First-principles data

crystal  space group  case  method  remark  isotropic ¹⁷O hyperfine constant A_iso [MHz]  ¹⁷O anisotropic HFCC A_aniso (A∥ = A_iso + 2A_aniso) [MHz]  ¹⁷O nuclear quadrupole coupling e²Qq/h [MHz]  net unpaired spin inside the atomic Voronoi polyhedron [electrons]
monoclinic HfO2  P21/c  In on Hf's site next to interstitial Cu, charge -1, spin 1/2, about C1 symmetry, nucleus: O with 4 Hf at 2.12 to 2.30 Å, 2.89 Å from the atom with the most spin  PBEsol on HSE06 geometries  this charge is never the stable one  -9.27  -6.70  -0.40  0.060